Simulation summary

| Compound | Space group | Case | Method | Remark | Result |
|---|---|---|---|---|---|
| Co3Ge4Y2Zn | C222 | Lu_Y defect, site fraction 1/6 | r²SCAN | doubtful | net spin moment of the cell 3.864 μB |
| Cu2HfPd5 | C2/m | neutral V_Pd defect (next to 4 Cu, 2 Hf and 6 Pd), 32-atom cell, μi = μi(pure element) | HSE | doubtful: it includes the strain energy of another functional's geometry | formation energy 2.06 eV |
| Zr3RuLi2 | P4/mmm | - | LDA | - | density of states within about 0.4 eV of the Fermi level 1.021 states/eV per atom |
| (010)-oriented Cu2GeO3 surface | Cc | slab thickness = 5.3 Å | HSE | - | ionization potential 6.54 eV |
| Cl5Cs3Mn | I4/mcm | neutral V_Cl defect (next to 6 Cs), 36-atom supercell | PBEsol+DMFT | - | largest lasting moment of a d shell in the paramagnet 4.847 μB; largest instantaneous moment of a d shell 4.862 μB |
| HfSeTe | Cm | - | r²SCAN | - | density of states within about 0.4 eV of the Fermi level 0.144 states/eV per atom |
| Cu7Pt5 | Cmmm | - | r²SCAN | - | volume 13.3 Å³/atom |
| OPb2Zr6 | P4/mnc | neutral V_Pb defect, 36-atom cell, μi = μi(pure element) | MACE-MPA-0 (machine-learned potential) | doubtful | formation energy 2.72 eV |
| InRhU | P-62m | - | HISS | - | calculated band gap 0.00 eV |
| (110)-oriented BCuO2 surface | I-42d | slab thickness = 6.1 Å | HISS | - | calculated band gap 4.30 eV |
| CNb2S MAX phase | - | - | r²SCAN | - | formation energy -0.98 eV/atom |
| Y5ZrSb6 | C2/m | neutral Sb vacancy (site 2 of 2), 36-atom cell | r²SCAN | - | density of states within about 0.4 eV of the Fermi level 0.328 states/eV per atom |